First-principles data

Task: estimate the r2SCAN result for a Zn atom (bonded to 4 O; 3.93 Å from the defect) at interstitial H (charge -1; as H on metal; nearest metals Zn at 1.7 Å, Zn at 1.7 Å, Zn at 2.9 Å, Zn at 3.1 Å and Zn at 3.2 Å) in a-InZnO (In:Zn = 1:5) (remark: not checked against measurements; a learned potential made the glass; usually not the lowest form at this charge; without the cell's charged background, about 0.2 eV higher per unit of positive charge; with the core hole its sign may differ).
Answer: initial-state Zn 1s binding-energy shift (relative to its element's mean in the defect-free film) -0.33 eV and initial-state Zn 1s binding-energy shift (relative to the same atom without the defect) -0.05 eV

Q: What does binary-encounter-Bethe (BEB) theory on G0W0 levels//ωB97X-D3(BJ) give for gaseous Mo(CO)3(NH3) (name: amminetricarbonylmolybdenum) (remark: not checked against measurements)?
A: The total electron-impact ionization cross section at 8 eV is 0.371 Å², the total electron-impact ionization cross section at 10 eV is 1.62 Å², the total electron-impact ionization cross section at 12 eV is 2.72 Å², the total electron-impact ionization cross section at 15 eV is 4.51 Å², the total electron-impact ionization cross section at 20 eV is 8.45 Å² and the total electron-impact ionization cross section at 30 eV is 14.1 Å².

Task: estimate the r2SCAN on r2SCAN+rVV10 geometries result for a surface Mg atom (bonded to 5 O, and to F of the adsorbate; 0.2 Å above the adsorbate-free surface's top heavy atom; one of 2 alike) beside reacted NF3 (split into FN (on Mg and O) and 2 × F (on Mg)) on bare MgO (100) substrate (θ = 0.71 nm⁻²) (remark: other products may be lower).
Answer: Bader charge of Mg (ground state) 1.68 e and Bader charge of Mg (with the core hole, counting its charge) 2.29 e

Task: estimate the RPBE//r2SCAN+rVV10 result for the ligand transfer F* + B(OCH3)3 → OCH3* + BF(OCH3)2, which hands OCH3 to a top Si atom (originally bonded to 3 O and 1 F) on SiO2(101) (α-cristobalite) with 4.9 F nm⁻² (1.63 nm^2 surface supercell) (remark: not checked against measurements).
Answer: adsorption energy before reaction (negative if bound) 0.46 eV, reaction energy (from the separated reactants to the separated products) 0.19 eV, reaction energy (from the separated reactants to the adsorbed products, before desorption) 0.44 eV and desorption energy of the gaseous product -0.26 eV

Task: estimate the r2SCAN ΔSCF on r2SCAN+rVV10 geometries result for a surface O atom (bonded to 2 Al, and to Ir of the adsorbate; accepting an H bond from O; 0.1 Å below the adsorbate-free surface's top heavy atom) beside the adsorbed product of the step O-H* + Ir(acac)3 → O-Ir(acac)2* + Hacac on hydroxylated α-Al2O3(0001) slab carrying 15.3 bridging OH groups per square nanometer of surface (θ = 0.73 nm⁻²) (remark: its lab check passed, but had no case like this; the product may have lower forms).
Answer: core-level O 1s binding-energy shift (relative to the substrate's own line) -0.60 eV and initial-state part of the O 1s shift (relative to the substrate's own line) -0.24 eV

Task: estimate the r2SCAN+rVV10 result for (001)-oriented polar orthorhombic Hf0.5Zr0.5O2 (space group Pca2_1) between short-circuited titanium-terminated TiN(111) electrodes (ordered-alloy film 8 cation planes thick, rock-salt TiN strained to match it, abrupt single-domain model, polarization from the cubic fluorite reference, top interface with Mo taking the metal sites of the electrode's first plane, P pointing away from the top interface) (remark: the same calculation in HSE06 missed its lab check; the film became distorted at an interface).
Answer: electron barrier (interface that the polarization points away from) 1.37 eV, electron barrier (interface that the polarization points toward) 0.39 eV, hole barrier (interface that the polarization points away from) 3.20 eV and hole barrier (interface that the polarization points toward) 4.17 eV

Task: estimate the PBEsol ΔSCF on HSE06 geometries result for an Al atom (bonded to 5 O at 1.80 to 1.98 Å; 2.0 Å from the defect's centre; at the interface) at an O vacancy (charge +2; 0.1 Å into the amorphous Al2O3 from the interface) in a stack of Al2O3 on InGaZn4O7 (both amorphous) (remark: atoms' shifts narrowly missed their lab check; one small model of the interface; includes a wider rearrangement of the stack; the frozen core made Al's shifts 12% off in test molecules).
Answer: core-level Al 2p binding-energy shift (relative to the same atom without the defect) 0.78 eV, initial-state part of the Al 2p shift (relative to the same atom without the defect) 0.85 eV and final-state (screening) part of the Al 2p shift (relative to the same atom without the defect) -0.07 eV

Task: estimate the rev-vdW-DF2//r2SCAN+rVV10 result for the reaction Sn* + SiBr4(g) → [1 Si in Sn's place]* + SnBr4(g) at a top Sn atom (originally bonded to 5 O) on bare rutile SnO2(110) (1.29 nm² cell) (remark: not checked against measurements; sensitive to the slab's thickness).
Answer: reaction energy of the conversion -1.75 eV

Task: estimate the r2SCAN+rVV10 result for the surface formed by adsorbing 7.5 HF per nm² on fluorinated rutile GeO2(110) with terminal and bridging F coverages of 5.6 and 5.6 nm⁻², respectively (1.07 nm^2 surface supercell) (remark: a rebuilt layer, which a real surface needn't reach; sensitive to the slab's thickness).
Answer: number of broken back bonds in the cell 14

Q: What does r2SCAN ΔSCF on r2SCAN+rVV10 geometries give for a surface Ga atom (bonded to 3 As, and to S of the adsorbate; 0.4 Å below the adsorbate-free surface's top heavy atom) beside intact adsorbed H2S on bare GaAs (110) substrate (θ = 0.74 nm⁻²) (remark: its lab check passed, but had no case like this; its calibration, in a metal, may not carry over)?
A: The core-level Ga 2p3/2 binding energy (from the vacuum level of the adsorbate-free surface, calibrated to one measured line) is 1121.93 eV.

Task: estimate the PBEsol ΔSCF on r2SCAN+rVV10 geometries result for a Cl atom (in Cl3Hf; bonded to Hf, and to W of the surface) of reacted HfCl4 (split into Cl3Hf (on O and W) and Cl (on W)) on O(2×1)/W(110) with threefold-hollow adsorption at θ_O = 0.5 (θ = 0.88 nm⁻²) (remark: not checked against measurements; other products may be lower).
Answer: core-level Cl 2p3/2 binding-energy shift (relative to Cl bonded to Hf in gaseous HfCl4, after adding the adsorbate-free surface's work function) -1.94 eV

Q: What does HISS give for a substitutional chromium impurity at the boron site in c-boron nitride (spin state with total moment 4 μB for defect charge -1 and 5 μB for defect charge -2) (remark: this method missed its lab check)?
A: The transition level above valence band (-1/-2) is 6.36 eV and the transition level below conduction band (-1/-2) is 0.29 eV.

Task: estimate the one-shot HSE06 on r2SCAN+rVV10 orbitals and geometries result for an unsupported 6-cation-layer HfO2 (101) slab cleaved from the tetragonal P42/nmc phase (indexed on a 3.6 × 3.6 × 5.2 Å cell, with 2 H2O taken up on each face, doped with 2 N for O and 1 O vacancy per 45 Å² cell, dopants in the second cation layer at the face with the lower vacuum level before doping) (remark: not checked against measurements; includes the doped film's leaving its phase; sensitive to the arrangement of H; the k-mesh can miss a band edge).
Answer: ionisation energy (face with the higher vacuum level before doping) 7.63 eV, ionisation energy (face with the lower vacuum level before doping) 7.36 eV, electron affinity (face with the higher vacuum level before doping) 2.62 eV, electron affinity (face with the lower vacuum level before doping) 2.35 eV and computed band gap (counting any surface states) 5.01 eV

Q: What does r2SCAN give for an H atom (of a hydroxyl; nearest O at 0.988 and 1.68 Å; its O has Zn at 1.94 Å (which has 5 O), In at 2.19 Å (4 O), Ga at 2.32 Å (5 O)) at interstitial H (charge -1; as a hydroxyl; nearest metals Zn at 2.4 Å, Zn at 2.4 Å, Ga at 2.6 Å, In at 2.7 Å and Ga at 3.0 Å) in amorphous multicomponent oxide with In, Ga and Zn cations in a mole ratio of 1:3:6 (remark: such values missed their lab check, which had only other elements; a learned potential made the glass; metals trap two of the electrons, and in HSE06 such forms are almost never as stable as charge +1; includes a lasting rearrangement of the glass)?
A: The quadrupole coupling C_Q of ²H is 0.215 MHz and the field-gradient asymmetry η is 0.04.

Q: What does r2SCAN give for Pca2₁ ZrO2 with Sc on 12.5% and Mo on 6.25% of the cation sites (zero stress, single Zr26Sc4Mo2O64 SQS cell, homogeneous polarization switching with polar and spacer layers interchanged) (remark: not checked against measurements)?
A: The energy of the reversed state relative to the start, with the dopants left in place is -2.3 meV per formula unit and the spontaneous polarization (half the charge switched along c) is 44.8 μC/cm².

Task: estimate the DD-r2SCAN result for a substitutional ruthenium impurity at the cadmium site in zinc-blende cadmium telluride (space group F-43m, no. 216) (M_tot = 1 μ_B at q = +1, M_tot = 2 μ_B at q = 0, metastable state at q = 0) (remark: a lower electronic state was found).
Answer: transition level above valence band (+1/0) 0.67 eV and transition level below conduction band (+1/0) 1.13 eV